At the r2SCAN meta-GGA level, In₄Rh₄La (space group I4/mmm, tetragonal) shows an enthalpy of formation of -0.56 eV atom⁻¹.